Computed values

LuB4 in P4/mbm by r2SCAN+rVV10 -> rigidity modulus 135 GPa, modulus of elasticity 327 GPa
Cu3Ni5 in R-3m, no. 166 by r²SCAN -> rigidity modulus 85 GPa, modulus of elasticity 222 GPa
K2Ca2Si2O7 in P-31m by r²SCAN -> rigidity modulus 53 GPa, modulus of elasticity 136 GPa
nitratine (NaNO3) in R-3c, no. 167 by r²SCAN -> rigidity modulus 16 GPa, modulus of elasticity 41 GPa; vs experiment: shear modulus = 12 GPa (nitratine, single crystal, 298 K, isotropic average)
Li2CsBS3 in Pnma, no. 62 by r2SCAN+rVV10 -> rigidity modulus 13 GPa, modulus of elasticity 33 GPa
CdZn3Te4 in I-42m by r²SCAN -> rigidity modulus 22 GPa, modulus of elasticity 56 GPa
Al5Ir6Mg in Immm, no. 71 by r²SCAN -> rigidity modulus 141 GPa, modulus of elasticity 352 GPa
Ru2YSi2 in I4/mmm, no. 139 by r²SCAN -> rigidity modulus 88 GPa, modulus of elasticity 223 GPa
Zn3CoSc4 in P4/mmm, no. 123 by r²SCAN -> rigidity modulus 53 GPa, modulus of elasticity 132 GPa
Zr4C3 in C2/m, no. 12 by GGA-PBEsol -> rigidity modulus 116 GPa, modulus of elasticity 287 GPa
Tm2InTe in Cmcm by r2SCAN+rVV10 -> rigidity modulus 38 GPa, modulus of elasticity 97 GPa
Co5SiB2 in I4/mcm, no. 140 by r²SCAN -> rigidity modulus 103 GPa, modulus of elasticity 271 GPa
Cs3Te22 in I4/m, no. 87 by r2SCAN+rVV10 -> rigidity modulus 10 GPa, modulus of elasticity 27 GPa
Mn2Co2MgO8 in Imm2, no. 44 by r2SCAN+U -> rigidity modulus 74 GPa, modulus of elasticity 191 GPa
Li2Tl2SnTe4 in Ibam by r2SCAN+rVV10 -> rigidity modulus 8 GPa, modulus of elasticity 22 GPa
TiCu4S4 in I-42m, no. 121 by r2SCAN+rVV10 -> rigidity modulus 40 GPa, modulus of elasticity 104 GPa
La9Co2Pb3 in P-3m1 by r²SCAN -> rigidity modulus 21 GPa, modulus of elasticity 53 GPa
In2ZnGeN4 in Pc, no. 7 by r²SCAN -> rigidity modulus 74 GPa, modulus of elasticity 193 GPa
Ca2V3O8 in C2/m by r²SCAN -> rigidity modulus 56 GPa, modulus of elasticity 147 GPa
AuGe2As3 in Cc by r2SCAN+rVV10 -> rigidity modulus 30 GPa, modulus of elasticity 79 GPa
Ti6Na2O13 in C2/m, no. 12 by r²SCAN -> rigidity modulus 39 GPa, modulus of elasticity 106 GPa
Ga2Pt2Ca3 in Pbcm, no. 57 by r²SCAN -> rigidity modulus 32 GPa, modulus of elasticity 84 GPa
Pt5Ni4 in I4/mmm, no. 139 by r2SCAN+rVV10 -> rigidity modulus 106 GPa, modulus of elasticity 278 GPa
TaZn2N3 in Cmc21, no. 36 by r2SCAN+rVV10 -> rigidity modulus 61 GPa, modulus of elasticity 163 GPa
Sn5Co6Dy3 in Immm, no. 71 by r2SCAN+rVV10 -> rigidity modulus 59 GPa, modulus of elasticity 149 GPa
Mg3Pt3Zn2 in P63/mcm by r²SCAN -> rigidity modulus 31 GPa, modulus of elasticity 84 GPa
Y3Ge4 in Cmcm, no. 63 by r²SCAN -> rigidity modulus 54 GPa, modulus of elasticity 133 GPa
Ba2SbI in R-3m, no. 166 by r2SCAN+rVV10 -> rigidity modulus 14 GPa, modulus of elasticity 34 GPa
Heusler Ga2IrLi by r2SCAN+rVV10 -> rigidity modulus 45 GPa, modulus of elasticity 121 GPa
NaTa2N3 in P-3m1 by r²SCAN -> rigidity modulus 109 GPa, modulus of elasticity 271 GPa
GaNi6La12 in Im-3, no. 204 by r²SCAN -> rigidity modulus 12 GPa, modulus of elasticity 32 GPa
Mn2CaSr3O8 in P4mm, no. 99 by r²SCAN -> rigidity modulus 87 GPa, modulus of elasticity 216 GPa